{"formula": "orthorhombic Sr2Si", "xc": "r2SCAN meta-GGA", "shear elastic modulus [GPa]": 19, "E [GPa]": 47}
{"formula": "In4SnSe8", "sg": "R3m", "xc": "r2SCAN+rVV10", "shear elastic modulus [GPa]": 16, "E [GPa]": 44}
{"formula": "ZrAl4C4", "sg": "P-3m1", "xc": "r2SCAN meta-GGA", "shear elastic modulus [GPa]": 131, "E [GPa]": 318}
{"formula": "Co2Al9 intermetallic", "sg": "P21/c", "xc": "r2SCAN meta-GGA", "shear elastic modulus [GPa]": 83, "E [GPa]": 201}
{"formula": "Sr5(BO3)3Br", "sg": "C2221", "xc": "r2SCAN meta-GGA", "shear elastic modulus [GPa]": 26, "E [GPa]": 70}
{"formula": "Au2RuSn", "sg": "P4/mmm", "xc": "r2SCAN meta-GGA", "shear elastic modulus [GPa]": 52.6, "E [GPa]": 143}
{"formula": "scandium oxide Sc5O7", "sg": "P-1", "xc": "r2SCAN meta-GGA", "shear elastic modulus [GPa]": 81, "E [GPa]": 204}
{"formula": "φ-Mn3Al10", "xc": "r2SCAN meta-GGA", "shear elastic modulus [GPa]": 72, "E [GPa]": 175}
{"formula": "YNiBC", "sg": "P4/nmm", "xc": "DFT (PBEsol)", "shear elastic modulus [GPa]": 95, "E [GPa]": 240}
{"formula": "gallium oxide GaO", "sg": "Imm2", "xc": "r2SCAN meta-GGA", "shear elastic modulus [GPa]": 44, "E [GPa]": 110}
{"formula": "BaZr(BO3)2", "sg": "R-3", "xc": "r2SCAN+rVV10", "shear elastic modulus [GPa]": 42, "E [GPa]": 112}
{"formula": "NdNi4Al6", "sg": "P-6m2", "xc": "r2SCAN meta-GGA", "shear elastic modulus [GPa]": 66, "E [GPa]": 169}
{"formula": "palladium tin silicide Pd4SnSi", "sg": "Pmc21", "xc": "r2SCAN+rVV10", "shear elastic modulus [GPa]": 34, "E [GPa]": 95}
{"formula": "lanthanum zinc oxide La4Zn2O", "sg": "I4/mmm", "xc": "r2SCAN meta-GGA", "shear elastic modulus [GPa]": 22, "E [GPa]": 59}
{"formula": "AgGa3As2Se2", "sg": "P-4m2", "xc": "r2SCAN+rVV10", "shear elastic modulus [GPa]": 27, "E [GPa]": 72}
{"formula": "magnesium cadmium telluride Mg2CdTe3", "sg": "Cc", "xc": "r2SCAN+rVV10", "shear elastic modulus [GPa]": 13, "E [GPa]": 36}
{"formula": "orthorhombic CuGeO3", "xc": "r2SCAN+U+rVV10", "shear elastic modulus [GPa]": 35, "E [GPa]": 89}
{"formula": "calcium platinum silicide Ca2PtSi2", "sg": "C2/m", "xc": "r2SCAN meta-GGA", "shear elastic modulus [GPa]": 44, "E [GPa]": 111}
{"formula": "BaCu2O2", "sg": "I41/amd", "xc": "r2SCAN meta-GGA", "shear elastic modulus [GPa]": 23, "E [GPa]": 62}
{"formula": "cubic antiperovskite Na3OBr", "xc": "r2SCAN meta-GGA", "shear elastic modulus [GPa]": 25, "E [GPa]": 62}
{"formula": "CdGe2O5", "sg": "P-1", "xc": "r2SCAN+rVV10", "shear elastic modulus [GPa]": 68, "E [GPa]": 177}
{"formula": "tantalum chromium boride Ta2Cr3B4", "sg": "P21/c", "xc": "r2SCAN meta-GGA", "shear elastic modulus [GPa]": 225, "E [GPa]": 543}
{"formula": "lithium manganese oxide Li8Mn5O10", "sg": "P1", "xc": "r2SCAN+U", "shear elastic modulus [GPa]": 54, "E [GPa]": 135}
{"formula": "HgMoO4", "sg": "C2/c", "xc": "r2SCAN+U", "shear elastic modulus [GPa]": 34, "E [GPa]": 89}